{"formula": "gaseous YH(OiPr)2⁻", "case": "doublet, anion of: hydridodiisopropoxoyttrium", "xc": "ωB97X-D3(BJ)", "Y–H distance (center to ligand) [Å]": 2.068, "Y–O distance (center to ligand) [Å]": 2.051, "H–Y–O angle [deg]": 107, "O–Y–O interatomic angle [deg]": 110}
{"formula": "gaseous YH(NEtMe)2⁻", "case": "doublet, anion of: bis(ethylmethylamido)hydridoyttrium", "xc": "ωB97X-D3(BJ)", "Y–H distance (center to ligand) [Å]": 2.071, "shortest distance from the central yttrium atom to a ligand nitrogen atom [Å]": 2.180, "largest Y–N separation between centre and ligand [Å]": 2.193, "smallest angle between Y–H and Y–N bonds at the same Y atom [deg]": 107, "maximum H-Y-N angle [deg]": 111, "N–Y–N interatomic angle [deg]": 107}